DFT results

Sc6PS4 in Cmcm by DFT-r2SCAN → real part of the relative permittivity at 633 nm -5.2, imaginary relative permittivity (2nk) at 633 nm 10
Na3CmI6 in C2 by r2SCAN+rVV10 → theoretical minimum direct energy gap 2.98 eV
CoVY2Si2C in Cm by DFT-r2SCAN → ħω_p 1.63 eV, root mean square (RMS) electron velocity on the Fermi surface 1.93 ×10⁵ m/s, figure of merit ρ0λ 38.7 ×10⁻¹⁶ Ω m², minimum unscreened plasma frequency 1.01 eV, highest plasma frequency ωp in any direction 2.01 eV, ρλ product along the best axis 26.7 ×10⁻¹⁶ Ω m²
AlPd12Mg3 in P4/mmm by DFT-r2SCAN → ε2^inter(3 eV) 11, ε2^inter(5 eV) 4.6
Ni2BiTbO6 in R3 by DFT-HSE06 (remark: 4f levels left out) → theoretical band gap Eg 2.17 eV
TiZnAl in Imma by DFT-r2SCAN (remark: metallic, and in good metals electrons carry most of the heat) → B/G ratio 1.32, P-wave velocity VP 6.85 km s⁻¹, shear-wave speed cs 4.21 km s⁻¹, average sound speed v_avg 4.64 km s⁻¹, Debye characteristic temperature 558 K, minimum phonon thermal conductivity 1.4 W/m·K
CuGa2Se4O12 in P2_1/c by DFT-HSE06 → theoretical minimum direct energy gap 4.00 eV
NaMnInCl6 in P42nm by r2SCAN+U+rVV10 → net magnetization 0.00 μB per atom